First-principles data

[rev-vdW-DF2//r2SCAN+rVV10] amorphous SiO2 with a free OH density of 1.4 nm⁻², etch step (*O)2SiF2 + HF(g) → (*O)SiF3 + *OH (HF breaking the Si-O back bond; once the site has reacted with 1 HF), reacting Si: initial d(Si-F) = 1.58, 1.58 Å, d(Si-O) = 1.59, 1.60 Å, 1.60 Å bond broken, 1.45 nm² supercell (remark: r2SCAN+rVV10 missed its lab check on barriers; one patch of a glass that a learned potential made; one site of one small amorphous model; the surface is metastable, as it has a lower form): activation barrier (from the adsorbed state) = 0.89 eV, transition-state energy (relative to the separated reactants) = 0.46 eV, reverse barrier = 0.79 eV